At the r²SCAN level, Ta at the (21-31) twin boundary in hcp Ru (substituting for Ru 2.4 Å from the boundary plane, one solute atom per 0.93 nm²) (remark: this method missed its lab check) shows an E_seg relative to a substitutional site in bulk Ru (negative if bound) of -0.33 eV.